With r²SCAN+rVV10, we obtain for pseudomorphic Ir on Nb(100) (remark: this method missed its lab check on wetting) a formation energy per atom of monolayer 1 relative to the unstrained bulk metal (negative = wetting) of -1.02 eV, a layer-resolved formation energy per atom, ML 2, relative to unstrained bulk metal of 1.05 eV, a layer-resolved formation energy per atom, ML 3, relative to unstrained bulk metal of 0.44 eV, a formation energy of the first monolayer per unit area, from the bulk metal and the bare substrate of -1.51 J m⁻², a first-layer binding energy per atom with respect to isolated gas-phase atoms (positive if bound) of 8.60 eV and an overlayer-to-subsurface energy difference per atom, E_sub − E_surf, for the first ML capped by one substrate layer of 0.30 eV.
Calculations on an Al(110) substrate with a pseudomorphic Ir coating with r²SCAN+rVV10 (remark: this method missed its lab check on wetting; the first layer mixes with or tears the substrate; includes a change of the substrate itself) yield a formation energy per atom of monolayer 1 relative to the unstrained bulk metal (negative = wetting) of -1.71 eV, a formation energy of the first monolayer per unit area, from the bulk metal and the bare substrate of -2.43 J m⁻² and a first-layer binding energy per atom with respect to isolated gas-phase atoms (positive if bound) of 9.29 eV.
With rev-vdW-DF2, we obtain for an V(100) substrate with a pseudomorphic W coating (remark: the same calculation in r2SCAN+rVV10 missed its lab check on wetting) a formation energy per atom of monolayer 1 relative to the unstrained bulk metal (negative = wetting) of 0.59 eV, a layer-resolved formation energy per atom, ML 2, relative to unstrained bulk metal of 0.31 eV, a layer-resolved formation energy per atom, ML 3, relative to unstrained bulk metal of 0.26 eV, a formation energy of the first monolayer per unit area, from the bulk metal and the bare substrate of 1.07 J m⁻², a first-layer binding energy per atom with respect to isolated gas-phase atoms (positive if bound) of 8.14 eV and an overlayer-to-subsurface energy difference per atom, E_sub − E_surf, for the first ML capped by one substrate layer of -0.43 eV.
With DFT (PBEsol), we obtain for an Cu(111) substrate with a pseudomorphic Ir coating (remark: the same calculation in r2SCAN+rVV10 missed its lab check on wetting) a formation energy per atom of monolayer 1 relative to the unstrained bulk metal (negative = wetting) of 0.49 eV, a formation energy of the first monolayer per unit area, from the bulk metal and the bare substrate of 1.44 J m⁻², a first-layer binding energy per atom with respect to isolated gas-phase atoms (positive if bound) of 7.88 eV and an overlayer-to-subsurface energy difference per atom, E_sub − E_surf, for the first ML capped by one substrate layer of 0.08 eV.